Calculated properties

crystal	symmetry	case	functional	remark	result
As2BaSrZn	Cmc21	neutral As vacancy (6-fold site), supercell size: 30 atoms, reference: pure elements	HSE06	doubtful: it includes the strain energy of another functional's geometry	ΔE_f 3.33 eV
GeHf2N	P63/mmc	-	PET-MAD-S 1.6 (machine-learned potential)	-	incompressibility 182 GPa
MgHgS2	Cm	Cu substituting for Mg (site 2 of 2), 1 in 8	N12-SX	-	calculated widest DOS gap near the Fermi level E_F 1.052 eV; calculated HOMO-LUMO energy gap ΔE_HL 1.052 eV; cell spin magnetic moment 1 Bohr magnetons; maximum local spin moment 0.555 Bohr magnetons
L21 InNi2Zr	-	-	r2SCAN	-	DOS within ~0.4 eV of E_F 0.707 states/eV per atom
Al5Co2Ni2Ru	P4mm	-	WC	-	calculated bandgap 0.00 eV
AlGa3Pd2Sc3	P-6	-	r2SCAN	-	enthalpy of formation -0.80 eV atom⁻¹
LaNRhSi(100) surface	P4/nmm	4.0 Å thick film	HSE06	-	DOS within ~0.2 eV of E_F 0.359 states/eV per atom
Cu8Ge(100) surface	I4/mmm	3.8 Å thick film	HSE06	doubtful	DOS within ~0.2 eV of E_F 0.268 states/eV per atom
Ge7Nb2SiTi2	C2	neutral Ge antisite on the Nb site (next to 9 Ge and 1 Si), supercell size: 24 atoms, reference: pure elements	SevenNet-l3i5 (machine-learned potential)	-	ΔE_f 3.16 eV
PdZn7	Fm-3m	-	r2SCAN	-	lattice parameter along the a axis 7.636 Å
Al3GaIn3N7	Cm	-	r2SCAN	doubtful	m_h* (harmonic average over directions) 0.857 m0
Si6Ti2V(001) surface	C222	19.4 Å thick film	TASK	-	E_vac − E_F 3.16 eV
PtSrZn(11-20) surface	P-6m2	4.3 Å thick film	HSE12s+SOC	doubtful	DOS within ~0.2 eV of E_F 0.327 states/eV per atom
corundum-type O3V2	-	Mg incorporated on the vanadium sublattice, dopant: Mg, 6.25%	HSE06	-	DOS within ~0.4 eV of E_F 0.147 states/eV per atom; spin polarisation in the vicinity of the Fermi level 100 %; cell spin magnetic moment 29 Bohr magnetons; maximum local spin moment 1.658 Bohr magnetons
AgAs2PdSr	P4/nmm	-	r2SCAN+D3(BJ)-ATM	-	enthalpy of formation -0.74 eV atom⁻¹
Cd2O4Sn(100) surface	C2/m	10.0 Å thick film	mBEEF	-	EA 4.86 eV